Calculated properties

bare monoclinic HfO2(-111), ordered monolayer of the phosphonic acid C11H23O3P (R-PO(OH)2 → RPO3H* + H*, R = undec-10-enyl, H* on a surface anion) by r²SCAN+rVV10 on rev-vdW-DF2 geometries (remark: this kind of calculation missed its lab check; at one density or more, a proton has passed between the heads, so the equation gives their average form; at one density or more, protons moved, so the layer isn't quite the equation's product) -> packing density with the lower energy per molecule (2.29 vs. 4.58) 2.29 molecules/nm²